Compound; System; Theory; Remark; Lowest single-hop migration barrier [eV]
an extra Re atom in amorphous W50Si20N30; relaxed from the largest voids, mean over sites; RPBE on r²SCAN geometries; "the same calculation in r2SCAN missed its lab check; a learned potential made the glass; a lower path may be missing; single hops understate the barrier to diffusion"; 1.55